Simulation summary

Compound, Symmetry, System, Theory, Electron affinity [eV]
MgSnSb2, I-42d, "(110) surface, 6.9 Å film", r²SCAN, 4.63
Rb4OBr2, I4/mmm, "(100) surface, 13.5 Å film", HSE06, 1.36
MgCdSSe, Pmc21, "(010) surface, 21.5 Å film", HISS, 3.95
Ga2AlB2As5, "R3m, no. 160", "(11-20)-oriented surface, 7.5 Å film", HSEsol, 4.13